DFT results

PBEsol predicts that Mg₃B₂O₆ (No. 58) (-4.5% biaxial strain in the (010) plane, other dimensions held) has an average distance from each atom to its closest neighbor of 1.539 Å, a minimum first-shell distance around B of 1.361 Å and a longest B–neighbour distance in the first coordination sphere of 1.382 Å.